DFT (PBEsol) run on TaS in P-6m2 finished: ΔH_f = -0.9 eV/atom